Simulation summary

At the r²SCAN+rVV10 level, bis(cyclopentadienyl)dihydridomolybdenum adsorbed on amorphous Al2O3 surface with an OH density of 7.2 nm⁻² (lateral cell area: 1.11 nm²) (remark: one patch of a glass that a learned potential made; the slab has a lower form) shows a closest H···Al contact, H of the molecule to Al of the surface of 1.94 Å, a max. Δd/d_0 of the molecule's Mo-C bonds on adsorption of 5 % and a Bader net charge of the adsorbate of 0.03 e.